## MnCl2·2H2O in C2/m, #12
r2SCAN+U+rVV10 results
density: 2.36 g cm⁻³
measured: density = 2.259 g/cm³ (298 K, X-ray diffraction)

## CaSc2Zn3 in P4/mmm, #123
r2SCAN meta-GGA results
L* value: 74
a*: -1
colour coordinate b*: -1
chroma in the CIE L*a*b* colour space: 1

## NpO6RbSr2 in P21/c, #14
r2SCAN shifted to the HSE06 gap + SOC results
long-wavelength refractive index: 1.89
electronic contribution to the dielectric constant: 3.58
RI at 589 nm: 1.95
birefringence Δn at long wavelengths: 0.036
birefringence at a wavelength of 589 nm: 0.038
constringence: 20

## Ac2IrHg in R-3m
r2SCAN meta-GGA results
Drude plasma energy ħΩ_p: 3.64 eV
r.m.s. Fermi speed: 4.56 ×10⁵ m/s
ρ0 × λ: 18.2 ×10⁻¹⁶ Ω m²
minimum plasma frequency: 3.60 eV
ωp,max: 3.71 eV
figure of merit ρλ along the optimal transport axis: 17.5 ×10⁻¹⁶ Ω m²

## rutile FeF2 in P42/mnm
r2SCAN+U results
total magnetic moment per atom: 0.00 μB per atom
measured: FeF2 (amorphous): saturation moment per atom = 1.3 μB (film, approximate; saturated at high field, below 21 K, magnetization)

## Hf2Se3 in C2/m, #12
r2SCAN meta-GGA results
energy width ΔE of the hyperbolic window: 0.06 eV
mean ε2 over 800–2500 nm (interband only, no Drude term): 14

## LaNiAgSn2 in P4/nmm
r2SCAN meta-GGA results
N(EF): 0.38 per eV per atom

## Ru3ZnAl4 in P4/mmm
r2SCAN meta-GGA results
interband contribution to ε2 at 0.5 eV: 59
interband contribution to ε2 at 0.75 eV: 44
interband contribution to ε2 at 1 eV: 33
interband contribution to ε2 at 1.25 eV: 21
interband contribution to ε2 at 1.5 eV: 15
interband contribution to ε2 at 2 eV: 17